Calculated properties

* Ba2PtGa (R3m), (11-20) surface, 9.0 Å film: r2SCAN+D3(BJ)-ATM work function 2.52 eV